When LiZnPSe₄ [I4̄] is calculated with PBEsol, the volumetric mass density is 4.107 g/cm³, the average nearest-neighbor distance ⟨dNN⟩ is 2.300 Å, the lattice parameter a is 6.029 Å, the lattice parameter c is 9.324 Å and the mean nearest-neighbour (NN) distance of selenium for a coordination number of 3 is 2.401 Å.